DFT results

Crystal & System & Method & Remark & Result \\
\hline
amorphous Ga-Zn-O with Ga:Zn = 2:1 & Ga atom (bonded to 4 O at 1.82 to 1.87 Å), quenched structure 6, no defects & LAK on r²SCAN geometries & such values missed their lab check; a learned potential made the glass & nuclear quadrupole coupling constant C_Q of ⁷¹Ga 19.6 MHz \\
amorphous Ga$_{2}$O$_{3}$ & Ga atom (bonded to 4 O and 1 H; to 4 O without the defect; 1.78 Å from the defect) at interstitial H (charge -1; as H on metal; nearest metals Ga at 1.6 Å, Ga at 1.8 Å, Ga at 2.8 Å, Ga at 2.9 Å and Ga at 3.0 Å) & r2SCAN & such values missed their lab check; a learned potential made the glass; usually not the lowest form at this charge & nuclear quadrupole coupling constant C_Q of ⁷¹Ga -20.7 MHz; EFG asymmetry parameter η 0.41 \\
amorphous Ga-Zn-O with Ga:Zn = 5:1 & Ga atom (bonded to 5 O; 3.78 Å from the defect) at an O vacancy (charge 0; the missing O was bonded to 2 Ga and 1 Zn; nearest metals Ga at 1.6 Å, Ga at 1.7 Å, Zn at 2.6 Å, Ga at 3.0 Å and Ga at 3.3 Å) & LAK on r²SCAN geometries & such values missed their lab check; a learned potential made the glass & nuclear quadrupole coupling constant C_Q of ⁷¹Ga 19.1 MHz \\
amorphous Ga-Zn-O with Ga:Zn = 1:5 & Ga atom (bonded to 4 O; 3.35 Å from the defect) at interstitial H (charge -1; as H on metal; nearest metals Zn at 1.6 Å, Zn at 1.7 Å, Ga at 3.3 Å, Zn at 3.4 Å and Zn at 3.5 Å) & LAK on r²SCAN geometries & such values missed their lab check; a learned potential made the glass; usually not the lowest form at this charge; includes a lasting rearrangement of the glass & nuclear quadrupole coupling constant C_Q of ⁷¹Ga 6.7 MHz \\
a-In–Ga–Zn–O with cation ratio In:Ga:Zn = 1:4:1 & Ga atom (bonded to 4 O at 1.82 to 1.88 Å) (the 3rd highest in coupling of 3 such), quenched structure 4, no defects & LAK on r²SCAN geometries & such values missed their lab check; a learned potential made the glass & nuclear quadrupole coupling constant C_Q of ⁷¹Ga 14.3 MHz \\
amorphous In-Ga-Zn oxide (In:Ga:Zn = 4:1:1) & Ga atom (bonded to 4 O; 3.91 Å from the defect) at interstitial H (charge -1; as H on metal; nearest metals Zn at 1.6 Å, In at 2.4 Å, Ga at 2.9 Å, In at 3.0 Å and In at 3.0 Å) & r2SCAN & such values missed their lab check; a learned potential made the glass; usually not the lowest form at this charge & nuclear quadrupole coupling constant C_Q of ⁷¹Ga -16.5 MHz; EFG asymmetry parameter η 0.34 \\
a-In–Ga–Zn–O with cation ratio In:Ga:Zn = 1:2:1 & Ga atom (bonded to 4 O; to 5 O without the defect; 2.36 Å from the defect) at interstitial H (charge -1; as a hydroxyl; nearest metals Ga at 2.4 Å, Ga at 2.4 Å, In at 2.8 Å, Ga at 2.9 Å and Ga at 3.0 Å) & LAK on r²SCAN geometries & such values missed their lab check; a learned potential made the glass; it may ionize in a larger cell; metals trap two of the electrons, and in HSE06 such forms are almost never as stable as charge +1; includes a lasting rearrangement of the glass & nuclear quadrupole coupling constant C_Q of ⁷¹Ga 10.3 MHz \\
a-In–Ga–Zn–O with cation ratio In:Ga:Zn = 2:3:1 & Ga atom (with a share of the trapped electrons; neighbours O at 1.94, 1.97 and 2.03 Å; nearest metal In at 2.80 Å; 4.64 Å from the defect) at interstitial H (charge -1; as a hydroxyl; nearest metals Zn at 2.4 Å, Zn at 2.5 Å, In at 2.6 Å, Ga at 2.9 Å and Ga at 3.3 Å) & HSE06 on r²SCAN geometries & such values missed their lab check; a learned potential made the glass; metals trap two of the electrons, and in HSE06 such forms are almost never as stable as charge +1; includes a lasting rearrangement of the glass & nuclear quadrupole coupling constant C_Q of ⁷¹Ga -19.2 MHz; EFG asymmetry parameter η 0.78 \\
amorphous In-Ga-O with In:Ga = 1:2 & Ga atom (bonded to 4 O; 2.98 Å from the defect) at interstitial H (charge +1; as a hydroxyl; nearest metals Ga at 2.3 Å, Ga at 2.4 Å, In at 2.5 Å, Ga at 3.0 Å and In at 3.0 Å) & HSE06 on r²SCAN geometries & such values missed their lab check; a learned potential made the glass & nuclear quadrupole coupling constant C_Q of ⁷¹Ga -17.3 MHz \\
a-In–Ga–Zn–O with cation ratio In:Ga:Zn = 1:3:2 & Ga atom (bonded to 5 O; 2.71 Å from the defect) at interstitial H (charge -1; as a hydroxyl; nearest metals Ga at 2.4 Å, Ga at 2.7 Å, Ga at 2.7 Å, In at 2.7 Å and In at 2.8 Å) & LAK on r²SCAN geometries & such values missed their lab check; a learned potential made the glass; metals trap two of the electrons, and in HSE06 such forms are almost never as stable as charge +1 & nuclear quadrupole coupling constant C_Q of ⁷¹Ga 11.0 MHz \\
amorphous Ga-Zn oxide (Ga:Zn = 1:2) & Ga atom (bonded to 4 O; 2.61 Å from the defect) at interstitial H (charge -1; as a hydroxyl; nearest metals Zn at 2.4 Å, Ga at 2.6 Å, Zn at 2.6 Å, Ga at 2.6 Å and Zn at 3.0 Å) & LAK on r²SCAN geometries & such values missed their lab check; a learned potential made the glass; metals trap two of the electrons, and in HSE06 such forms are almost never as stable as charge +1 & nuclear quadrupole coupling constant C_Q of ⁷¹Ga 15.3 MHz \\
a-In–Ga–Zn–O with cation ratio In:Ga:Zn = 1:3:6 & Ga atom (bonded to 4 O; 3.75 Å from the defect) at an O vacancy holding one H (charge +1; as H on metal; the missing O was bonded to 4 Zn; nearest metals Zn at 2.0 Å, Zn at 2.0 Å, Zn at 2.9 Å, Zn at 2.9 Å and Zn at 3.3 Å) & HSE06 on r²SCAN geometries & such values missed their lab check; a learned potential made the glass & nuclear quadrupole coupling constant C_Q of ⁷¹Ga 19.2 MHz \\